First-principles data

Calculations on CoNi in R-3m with r²SCAN yield an average volume per atom of 11 Å³/atom.